DFT results

Task: estimate the a fit to the RPA's screening (on r2SCAN's bands) result for Al2Ti3O9 [C2/c].
Answer: screening parameter 1.43 Å⁻¹

Task: estimate the a fit to the RPA's screening (on r2SCAN's bands) result for TlYS2 [R-3m].
Answer: screening parameter 1.24 Å⁻¹

Task: estimate the a fit to the RPA's screening (on r2SCAN's bands) result for Cs4NiPdSbP3 [Amm2].
Answer: screening parameter 1.13 Å⁻¹

Task: estimate the a fit to the RPA's screening (on r2SCAN's bands) result for Cs2SnO3 [C2/m].
Answer: screening parameter 1.26 Å⁻¹

Q: What does a fit to the RPA's screening (on r2SCAN's bands) give for Zn2AsN3 [Cmc21]?
A: The screening parameter is 1.43 Å⁻¹.

Q: What does a fit to the RPA's screening (on r2SCAN's bands) give for BaSr3Sc2Ga2O10 [P-62c]?
A: The screening parameter is 1.34 Å⁻¹.

Task: estimate the a fit to the RPA's screening (on r2SCAN's bands) result for 2H-MoS2 [P63/mmc].
Answer: screening parameter 1.38 Å⁻¹

Task: estimate the a fit to the RPA's screening (on r2SCAN's bands) result for wolframite-type GaTaO4.
Answer: screening parameter 1.47 Å⁻¹

Task: estimate the a fit to the RPA's screening (on r2SCAN's bands) result for NaC5AsO [R3m].
Answer: screening parameter 1.10 Å⁻¹

Task: estimate the a fit to the RPA's screening (on r2SCAN's bands) result for chalcopyrite MgGeP2.
Answer: screening parameter 1.19 Å⁻¹

Q: What does a fit to the RPA's screening (on r2SCAN's bands) give for Sc10TaNb9O40 [P2]?
A: The screening parameter is 1.41 Å⁻¹.

Q: What does a fit to the RPA's screening (on r2SCAN's bands) give for CuCdBS3 [Cc]?
A: The screening parameter is 1.31 Å⁻¹.

Q: What does a fit to the RPA's screening (on r2SCAN's bands) give for BaSnSeS2 [Pnma]?
A: The screening parameter is 1.27 Å⁻¹.

Q: What does a fit to the RPA's screening (on r2SCAN's bands) give for TlSbO2 [C2/c]?
A: The screening parameter is 1.23 Å⁻¹.

Q: What does a fit to the RPA's screening (on r2SCAN's bands) give for AlSb [P63mc]?
A: The screening parameter is 1.12 Å⁻¹.

Task: estimate the a fit to the RPA's screening (on r2SCAN's bands) result for ordered Ga0.5Al0.5Sb [I-42d].
Answer: screening parameter 1.13 Å⁻¹

Task: estimate the a fit to the RPA's screening (on r2SCAN's bands) result for Zn2BeTe2Se [Cmc21].
Answer: screening parameter 1.21 Å⁻¹

Q: What does a fit to the RPA's screening (on r2SCAN's bands) give for SnB4S7 [Pmn21]?
A: The screening parameter is 1.33 Å⁻¹.

Task: estimate the a fit to the RPA's screening (on r2SCAN's bands) result for alpha-NbO2 [I41/a].
Answer: screening parameter 1.38 Å⁻¹

Task: estimate the a fit to the RPA's screening (on r2SCAN's bands) result for KTeOF3 [P21].
Answer: screening parameter 1.32 Å⁻¹

Q: What does a fit to the RPA's screening (on r2SCAN's bands) give for LiCaCuSiS4 [Pc]?
A: The screening parameter is 1.25 Å⁻¹.

Q: What does a fit to the RPA's screening (on r2SCAN's bands) give for CuAl3SiAs4Te [P1]?
A: The screening parameter is 1.19 Å⁻¹.

Q: What does a fit to the RPA's screening (on r2SCAN's bands) give for AgBiO2 [P21/m]?
A: The screening parameter is 1.29 Å⁻¹.

Q: What does a fit to the RPA's screening (on r2SCAN's bands) give for TmAcSc2O6 [Pmc21]?
A: The screening parameter is 1.45 Å⁻¹.